Calculated properties

With PET-MAD-S 1.6 (machine-learned potential), we obtain for WHfCN (#123) (remark: without LO-TO splitting) a maximum zone-center phonon frequency (no LO-TO splitting) of 573 cm⁻¹.